First-principles data

Pd4Au4Ag (space group I4/mmm) by DFT (r2SCAN) => unit cell dimension a 8.497 angstrom, c 4.057 angstrom, crystallographic density Dx 14.98 g/cm3, ⟨dNN⟩ 2.803 angstrom, minimum nearest-neighbour distance 2.771 angstrom
ordered Hf0.25Zr0.75Se2 (space group R-3m), atomically thin sheet, 1 layer by GAM => calculated VBM–CBM gap 0.56 eV